Computed values

When substitutional Cl on Si sites at the Σ11 (113)[1-10] STGB in fluorite CoSi2 (2.13 solute atoms per nm²) is calculated with r²SCAN, the minimum Cl-Co distance is 2.22 Å, the minimum Cl-Si distance is 2.26 Å and the change in grain boundary normal expansion with respect to the clean boundary is 0.11 Å.